{"compound": "BiLu3Sb2", "space_group": "#164", "system": "spin-orbit: if heavy", "method": "Ziman's formula (on r²SCAN's electron-phonon coupling, with PBEsol's spin-orbit correction)", "rise of the phonon-limited resistivity with temperature at 300 K in r2SCAN, with any correction for spin-orbit coupling [% per K]": 0.350}
{"compound": "RaBaCe2As4", "space_group": "Imma", "system": "temperature: 600, bands: hse06, carriers: holes, doping: 19", "method": "strained cells' stresses (r²SCAN+rVV10)", "longitudinal modulus, as AMSET was given it [GPa]": 99}